First-principles data

[MS2] ordered Ca₀.₅Ba₀.₅InCl₃ (R3) (remark: doubtful: it includes the strain energy of another functional's geometry): formation energy = -1.8 eV per atom
[hybrid DFT (HSE06)] CaPd6Bi (Amm2) (remark: doubtful: it includes the strain energy of another functional's geometry): formation energy = -0.6 eV per atom
[RPA@r2SCAN] HgCN2 (R-3m): formation energy = 0.6 eV per atom [experimental value: HgCN2 (phase not stated): formation enthalpy 276 kJ/mol, or 0.715 eV/atom (298 K)]
[DFT (PBEsol)] Ba₂SrAu₃In₉ (Fmm2): formation energy = -0.5 eV per atom
[DFT (r2SCAN)] TiMnCo4 (F-43m) (remark: doubtful: it includes the strain energy of another functional's geometry): formation energy = -0.2 eV per atom
[RPA@r2SCAN] hafnium monosilicide (F4̄3m): formation energy = 0.6 eV per atom [experimental value: HfSi (Pnma): formation enthalpy -34 kcal/mol, or -0.737 eV/atom (298 K, listed as formation energy)]
[DFT (PBEsol)] CoIrAl₂Cu₂ (C2/m) (remark: doubtful: the cells may differ in a second way, such as a distortion that only some of them made, so their differences needn't come from the stated change): formation energy = -0.3 eV per atom
[DFT (r2SCAN)] Mn₃SnGe₂ (P6/mmm): formation energy = -0.1 eV per atom